Calculated properties

r2SCAN + T-matrix and Boltzmann transport run on diamond cubic Si, interstitial palladium atom, 1 × 10²⁰ neutral defects per cubic centimeter (remark: this method missed its lab check; rough, as an atom is too loosely held to be harmonic) finished: mode-averaged phonon-defect scattering rate at ν = 1 THz = 30 ns⁻¹, mode-averaged phonon-defect scattering rate at ν = 1.5 THz = 24 ns⁻¹, mode-averaged phonon-defect scattering rate at ν = 2 THz = 12 ns⁻¹, mode-averaged phonon-defect scattering rate at ν = 3 THz = 20 ns⁻¹, mode-averaged phonon-defect scattering rate at ν = 4 THz = 70 ns⁻¹, mode-averaged phonon-defect scattering rate at ν = 6 THz = 99 ns⁻¹
PBEsol (partly with r2SCAN force constants) + T-matrix and Boltzmann transport run on β-Si3N4 (space group P63/m), K on Si's site, charge -3, K relaxed off the site, like an interstitial beside a vacancy, no free-carrier scattering, 1e20 defects/cm³ (remark: the same calculation in r2SCAN missed its lab check on dopants that give free carriers; the defect's scattering is probably a little low; this method makes the pure crystal's conductivity far too high; rough, as a distortion around the defect is nearly unstable) finished: mode-averaged phonon-defect scattering rate at ν = 2 THz = 2.3 ns⁻¹, mode-averaged phonon-defect scattering rate at ν = 3 THz = 92 ns⁻¹, mode-averaged phonon-defect scattering rate at ν = 4 THz = 28 ns⁻¹, mode-averaged phonon-defect scattering rate at ν = 6 THz = 190 ns⁻¹, mode-averaged phonon-defect scattering rate at ν = 8 THz = 250 ns⁻¹, mode-averaged phonon-defect scattering rate at ν = 12 THz = 210 ns⁻¹